Computed values

CoNi4Cu5 (No. 187), (0001)-plane biaxial strain: +1.5% / AM05 / DOS within ~0.2 eV of EF: 0.964 states/eV per atom / spin polarisation in the vicinity of the Fermi level: -26.98 % / largest on-site spin moment: 1.613 Bohr magnetons
WTaTe4, sheet / PBE / DOS within ~0.2 eV of EF: 0.296 states/eV per atom
CoMo (No. 221) / PBE / DOS within ~0.2 eV of EF: 1.435 states/eV per atom / spin polarisation in the vicinity of the Fermi level: -19.19 % / largest on-site spin moment: 1.486 Bohr magnetons
FeCoMn2B4 (No. 6) / r2SCAN / DOS within ~0.2 eV of EF: 0.405 states/eV per atom / spin polarisation in the vicinity of the Fermi level: -52.19 % / largest on-site spin moment: 1.874 Bohr magnetons
PbSi3C2Ge2 (No. 156) / GFN1-xTB (tight binding) / DOS within ~0.2 eV of EF: 0.221 states/eV per atom
HfSnS4 (No. 115), under 6 GPa pressure / r2SCAN+rVV10 / DOS within ~0.2 eV of EF: 0.059 states/eV per atom
Cu (Fm-3m) / PBE+D3(BJ) / DOS within ~0.2 eV of EF: 0.288 states/eV per atom / average vF: 11.96 10⁵ m/s
Ti3MoRuCo (No. 99), (001)-plane biaxial strain: +0.5% / RPBE / DOS within ~0.2 eV of EF: 0.764 states/eV per atom / spin polarisation in the vicinity of the Fermi level: -3.12 % / largest on-site spin moment: 0.645 Bohr magnetons
PbCdSeTe (No. 38), under 8 GPa pressure / PBEsol / DOS within ~0.2 eV of EF: 0.136 states/eV per atom
BaMg2Pb (No. 123) / LDA / DOS within ~0.2 eV of EF: 0.673 states/eV per atom / average vF: 4.956 10⁵ m/s
Co3Au3Sn2 (No. 160), under 2 GPa pressure / LDA / DOS within ~0.2 eV of EF: 0.986 states/eV per atom / spin polarisation in the vicinity of the Fermi level: -48.46 % / largest on-site spin moment: 1.399 Bohr magnetons
AgCu5Sn2 (No. 6), +1.6% uniaxial deformation along [001] / LDA / DOS within ~0.2 eV of EF: 0.254 states/eV per atom / strain energy Es: 0.706 meV per atom / applied uniaxial stress (σ > 0 for tension): 1.042 GPa
IrAl3 (No. 166), -2.4% strain along [1-100], no Poisson relaxation / LDA / DOS within ~0.2 eV of EF: 0.378 states/eV per atom
MnFeGe (No. 194) / PBEsol / DOS within ~0.2 eV of EF: 0.746 states/eV per atom / spin polarisation in the vicinity of the Fermi level: 0.34 % / largest on-site spin moment: 2.203 Bohr magnetons
MnTe (No. 194), (11-20)-plane biaxial strain: +2% / PBE (remark: doubtful) / DOS within ~0.2 eV of EF: 0.271 states/eV per atom
Ba2RuNbO6 (P4/mmm), +3% biaxial strain in the (110) plane / PBEsol / DOS within ~0.2 eV of EF: 0.317 states/eV per atom / spin polarisation in the vicinity of the Fermi level: -16.89 % / largest on-site spin moment: 0.613 Bohr magnetons / strain energy Es: 23.05 meV per atom / direction-averaged in-plane stress σip (positive for tension): 9.057 GPa
NiAs-type CrSb (No. 194), under 5 GPa pressure / r2SCAN / DOS within ~0.2 eV of EF: 0.442 states/eV per atom / spin polarisation in the vicinity of the Fermi level: 71.81 % / largest on-site spin moment: 3.162 Bohr magnetons [experiment: CrSb (P63/mmc) at ambient pressure: ordered moment 2.7 μB (for Cr, 298 K, neutron diffraction)]
NiSiC (No. 216) / RPBE / DOS within ~0.2 eV of EF: 0.288 states/eV per atom / average vF: 4.814 10⁵ m/s
Ag2NiGeO4 (No. 25), (001)-plane biaxial strain: -2% / vdW-DF2 / DOS within ~0.2 eV of EF: 0.246 states/eV per atom / spin polarisation in the vicinity of the Fermi level: 55.08 % / largest on-site spin moment: 0.763 Bohr magnetons
corundum-type Ti2O3 / LDA (remark: doubtful) / DOS within ~0.2 eV of EF: 0.407 states/eV per atom
InAlAsSb (No. 25), under 2 GPa pressure / vdW-DF-cx / DOS within ~0.2 eV of EF: 0.399 states/eV per atom
cubic BaPbO3 (No. 221) / r2SCAN (remark: doubtful) / DOS within ~0.2 eV of EF: 0.084 states/eV per atom
ZrSnSe4 (Cmmm) / WC / DOS within ~0.2 eV of EF: 0.202 states/eV per atom
Ta (No. 225) / PBEsol / DOS within ~0.2 eV of EF: 1.199 states/eV per atom / average vF: 5.731 10⁵ m/s / energy difference ΔE with respect to the P42/mnm phase: 253.2 meV per atom
GeSiCSn (No. 25), under 10 GPa pressure / PBEsol+D3(BJ) / DOS within ~0.2 eV of EF: 0.239 states/eV per atom / average vF: 8.894 10⁵ m/s
FePtNi4 (No. 156), (0001)-plane biaxial strain: -1% / PBEsol / DOS within ~0.2 eV of EF: 1.365 states/eV per atom / spin polarisation in the vicinity of the Fermi level: -72.16 % / largest on-site spin moment: 2.484 Bohr magnetons / strain energy Es: 3.241 meV per atom / direction-averaged in-plane stress σip (positive for tension): -4.875 GPa
MgPdF4 (No. 65), (010)-plane biaxial strain: +2% / LDA / DOS within ~0.2 eV of EF: 0.884 states/eV per atom
TaPtS4 (No. 10), under 1.5 GPa pressure / PBE+D3(BJ) / DOS within ~0.2 eV of EF: 0.565 states/eV per atom
In2PSb (No. 8) / LDA / DOS within ~0.2 eV of EF: 0.411 states/eV per atom
Au3Cd (No. 221) / AM05 / DOS within ~0.2 eV of EF: 0.309 states/eV per atom
ZrPtSe4 (C2/m) / LDA (remark: doubtful) / DOS within ~0.2 eV of EF: 0.229 states/eV per atom
CoB (Pnma), at 10 GPa / PBE (remark: doubtful) / DOS within ~0.2 eV of EF: 0.174 states/eV per atom